Calculated properties

Calculations on NaClF2 (R-3m) with HSE06 hybrid DFT yield a calculated smallest valence-to-conduction band separation at the same k-point of 4.29 eV.
Calculations on Hg2CdI4 (I-42m) with r2SCAN+rVV10 yield a ρ of 5.40 g cm⁻³, a formation energy with respect to competing phases of 96 meV/atom and a cohesion energy of 1.61 eV per atom.
With r2SCAN meta-GGA, we obtain for the (112) surface plane of FePdP (Pnma) an E_surf of 1.23 J m⁻².
With r2SCAN meta-GGA, we obtain for NaZnAl2N3 (C2/m) a net magnetization of 0.00 μB per atom.